Calculated properties

amorphous oxide of In and Ga in the atomic ratio 2:1, In atom (with a share of the trapped electrons; neighbours O at 2.10, 2.21, 2.24, 2.29 and 2.37 Å; nearest metal Ga at 3.10 Å; 2.06 Å from the defect) at an O vacancy (charge 0; the missing O was bonded to 2 In and 1 Ga; nearest metals In at 1.9 Å, In at 2.1 Å, Ga at 2.2 Å, In at 3.6 Å and In at 3.6 Å) | HSE06 ΔSCF on r2SCAN geometries (remark: not checked against measurements; a learned potential made the glass; it may ionize in a larger cell) | core-level In 3d binding-energy shift (relative to its element's mean in the defect-free film): -0.28 eV